First-principles data

With HSE06, we obtain for antisite scandium on the strontium sublattice in strontium scandate (Pnma) (remark: further charges may be stable) a (1+/0) level relative to the valence band maximum of 4.48 eV and a (1+/0) level's depth below the conduction band minimum of 0.67 eV.